At the r²SCAN+rVV10 with HSE06 band edges level, Rh(001) in contact with Ca-ended CaZrO₃(010) shows an electron barrier of 2.51 eV.
According to r²SCAN+rVV10 with HSE06 band edges, Au(001) in contact with polar orthorhombic hafnia-type HfO₂(100) has an electron barrier of 2.49 eV. In experiments on Au on HfO2, the Schottky barrier for electrons is 3.7 eV (film, internal photoemission).
According to r²SCAN+rVV10 with HSE06 band edges, Ta(110) on top of Sm₂O₂Se(011̄1) (remark: this method failed a lab check: a barrier's change between two metals on one substrate; 4f levels left out) has an electron barrier of 0.475 eV and a hole barrier of 2.50 eV.
According to r²SCAN+rVV10 with HSE06 band edges, Au(001) in contact with Y₂O₃(110) has an electron barrier of 3.31 eV.
At the r²SCAN+rVV10 with HSE06 band edges level, Ru(0001) on top of Cu₂ZnSiS₄(010) (remark: this method failed a lab check: a barrier's change between two metals on one substrate) shows an electron barrier of 1.10 eV and a hole barrier of 1.60 eV.
According to r²SCAN+rVV10 with HSE06 band edges, ZrRh₃(110) on top of BiAlO₃(112̄0) (remark: this method failed a lab check: a barrier's change between two metals on one substrate) has an electron barrier of 1.08 eV and a hole barrier of 2.60 eV.
According to r²SCAN+rVV10 with HSE06 band edges, single-layer MoSe₂/Ga(010) (remark: this method failed a lab check: a barrier's change between two contacts, against spectra) has an electron barrier of 0.674 eV and a hole barrier of 1.13 eV.
According to r²SCAN+rVV10 with HSE06 band edges, Hf₅Te₄(100) on top of ferroelectric orthorhombic ZrO₂(110), coincidence cell 2 (remark: this method failed a lab check: a barrier's change between two metals on one substrate) has an electron barrier of 1.29 eV and a hole barrier of 4.21 eV.
At the r²SCAN with hybrid band edges level, amorphous Al0.5Zr0.5O1.07N0.46 on GaN (remark: a learned potential made the glass; this method failed a lab check: barrier for electrons) shows an electron barrier of 1.13 eV.
At the r²SCAN+rVV10 with HSE06 band edges level, Pr(0001) on top of BaO₂(001) (remark: this method failed a lab check: a barrier's change between two metals on one substrate; 4f levels left out) shows an electron barrier of 0.0679 eV and a hole barrier of 3.79 eV.
At the r²SCAN+rVV10 with HSE06 band edges level, single-layer PtS₂/Cd(101̄0) (remark: this method failed a lab check: a barrier's change between two contacts, against spectra) shows an electron barrier of 0.741 eV and a hole barrier of 1.91 eV.
According to r²SCAN+rVV10 with HSE06 band edges, Rh(111) on top of Ba₃P₂O₈(0001), coincidence cell 2 (remark: this method failed a lab check: a barrier's change between two metals on one substrate) has an electron barrier of 5.29 eV and a hole barrier of 1.77 eV.